Computed values

DFT (r2SCAN) predicts that AlCoTa in P-62m has a shortest Co–Al bond length of 2.41 Å and a shortest Ta–Co bond length of 2.63 Å.
r2SCAN+rVV10 predicts that F$_{6}$MgPt in C2/m has a principal EFG component V$_{zz}$ at the Mg site of 1.01 ×10²¹ V/m², a Mg quadrupolar asymmetry parameter η$_{Q}$ of 0.89, a size of the Mg NMR quadrupolar coupling C$_{Q}$ of 4.88 MHz and a highest nuclear quadrupole resonance frequency of magnesium of 1.31 MHz.